Simulation summary

Compound & Symmetry & Case & Functional & Remark & Result \\
\hline
the aqueous cleavage of the Si-Si bond of Si(SiH3)F2-SiH3 (a cluster model of silicon) by HF2⁻ with NH4⁺ & - & 3 further explicit waters, etchant at 1 mol/L, its parts already together, associative path & ωB97M-V/SMD//B3LYP-D4 & this method missed its lab check; in ωB97M-V/SMD it lies below a neighboring minimum, so is no barrier from that side & Gibbs free energy of the fourth transition state (2 H transfers) relative to the separated reactants at 25 °C 32.7 kJ/mol \\
aqueous [TiO(HPO₄)(H₂O)₄] complex & - & distorted octahedral, singlet, ligand bound by 1 phosphoryl O, protonated at phosphoryl O; ligand, in any protonation state: phosphate & ωB97M-V/SMD//B3LYP-D4 with no outer waters & - & Wiberg bond order from Ti to the ligand's phosphoryl O 0.69; titanium–oxo Wiberg bond order (WBO) 1.97; lowest Ti–H2O bond order (Wiberg) 0.17; highest Wiberg bond index (WBI) between Ti and a coordinated water molecule 0.38 \\
isolated neutral C–Pt diatomic system & - & in the lowest electronic state located & scalar-relativistic r²SCAN & - & HOMO level at 0.5 Å separation -4.53 eV; HOMO level at 0.6 Å separation -3.68 eV; HOMO level at 0.7 Å separation -3.72 eV; HOMO level at 0.8 Å separation -4.39 eV; HOMO level at 0.9 Å separation -4.71 eV; HOMO level at 1 Å separation -5.02 eV \\
electron-induced heterolysis Mo(CO)₂(NO) → Mo(CO)₂⁺ + NO⁻ in the gas phase & - & - & B2GP-PLYP-D3(BJ)//ωB97X-D3(BJ) & not checked against measurements; spin-contaminated & thermochemical reaction threshold ΔE(0 K) 9.64 eV \\
clean molybdenum (110) surface & - & reaction MoCl5 → MoCl4* + Cl* at a full inhibitor layer of 1-hexene (bound by BuCHCH2 → C6H11* + ½ H2; 0.7 per nm²), supercell area of 1.54 nm² & r²SCAN+rVV10 & not checked against measurements; other bonds change too & reaction energy from the separated reactants to the adsorbed products -10.22 eV \\
amorphous Ga-Zn oxide (Ga:Zn = 1:2) & - & Zn atom (bonded to 4 O; 3.51 Å from the defect) at an O vacancy (charge +2; the missing O was bonded to 2 Ga and 2 Zn; nearest metals Ga at 2.1 Å, Zn at 2.4 Å, Zn at 2.8 Å, Ga at 3.0 Å and Zn at 3.4 Å) & r2SCAN & such values missed their lab check; a learned potential made the glass; includes a lasting rearrangement of the glass & C_Q(⁶⁷Zn) 20.8 MHz; EFG asymmetry parameter η 0.31 \\
o-Hf₀.₅Zr₀.₅O₂ layer with a TiN(111) electrode on each side & - & model's 24 O atoms bonded to two Zr and one Hf in the orthorhombic Hf0.5Zr0.5O2 in a stack & PBEsol on r²SCAN geometries & atoms' shifts narrowly missed their lab check; one small model of the interface; the stack's own moments are left out; the shift's zero is unsure by a few tenths of an eV & mean initial-state O 1s binding-energy shift (relative to the mean line 3 to 5.5 Å from the metal in the orthorhombic Hf0.5Zr0.5O2) -0.38 eV; lowest initial-state O 1s binding-energy shift (relative to the mean line 3 to 5.5 Å from the metal in the orthorhombic Hf0.5Zr0.5O2) -0.54 eV; highest initial-state O 1s binding-energy shift (relative to the mean line 3 to 5.5 Å from the metal in the orthorhombic Hf0.5Zr0.5O2) -0.22 eV \\
B(OH)₂-OSi(OH)₃ + HF₂⁻ reaction in water (B–O cleavage, borosilicate glass cluster model) & - & 3 additional explicit H₂O, etchant at 1 mol L⁻¹, associative reaction path & DLPNO-CCSD(T)/CBS//B3LYP-D4 plus ωB97M-V/SMD solvation & this method missed its lab check & relative Gibbs energy of the post-reaction complex (25 °C, separated reactants as zero) 9.0 kJ/mol \\
unpassivated, adsorbate-free Si(001) surface, 2×1 & - & reaction SiH3Cl(g) → SiH2Cl* + H* (dissociative adsorption) at neighbouring atoms of two dimers in one row (bare Si and bare Si), surface supercell of 2.36 nm² & r²SCAN+rVV10 & the path was followed in a higher electronic state & formed Si-Si bond length in the final state (FS) 2.33 Å; d(H-Si) of the new bond, product 1.49 Å \\
SiO2 & P3121 & α-quartz structure, in tension along [10-10], other stresses relaxed & r2SCAN & on a k-mesh that may miss the band edges; past the peak, where the crystal may have given way & theoretical energy gap Eg at tensile strain ε = 45% 1.54 eV \\
SiH₃N(CH₃)₂ adspecies on the Si-terminated (011) surface of PtSi (cell axes b < a < c) & - & - & rev-vdW-DF2 & this method missed its lab check on binding energies & harmonic ΔG_ads at 200 °C, 10 Pa 0.03 eV; harmonic ΔG_ads at 300 °C, 10 Pa 0.31 eV; harmonic ΔG_ads at 400 °C, 10 Pa 0.58 eV \\
H at an interstitial site in amorphous In-Zn oxide (In:Zn = 2:1 at. ratio) & - & - & HSE06 & a learned potential made the glass; not checked against measurements & σ over sites of the lowest single-hop barrier, proton hopping to another O, charge +1 0.31 eV \\